Ge2SSe, nanosheet | DFT (PBE) | EA: 3.24 eV
MgZnO2 (110) surface [P4/mmm], 6.4 Å film | DFT (PBEsol) | EA: 3.36 eV